DFT results

At the HSE06 + spin-orbit coupling level, holes in the valence band of MgSn2O3 (Pnma) shows a thermoelectric power at 600 K and a carrier density of 1e+18 cm⁻³ of 572 uV/K, a thermoelectric power at 600 K and a carrier density of 1e+19 cm⁻³ of 374 uV/K, a thermoelectric power at 600 K and a carrier density of 1e+20 cm⁻³ of 182 uV/K and a thermoelectric power at 600 K and a carrier density of 1e+21 cm⁻³ of 43 uV/K.

According to r2SCAN + spin-orbit coupling, holes in the valence band of cubic zinc hexafluorozirconate has a largest ratio of power factor to scattering time at 300 K of 57 ×10¹⁰ W/(m K² s), a largest ratio of power factor to scattering time at 600 K of 83 ×10¹⁰ W/(m K² s) and a largest ratio of power factor to scattering time at 900 K of 92 ×10¹⁰ W/(m K² s).

At the HSE06 + spin-orbit coupling level, 2H β-gallium(II) selenide shows an intrinsic carrier concentration n_i at T = 900 K of 6.3e+14 cm^-3.

At the r2SCAN+U level, VB2O4 (C2/c) shows a calculated E_g (direct) of 3.68 eV.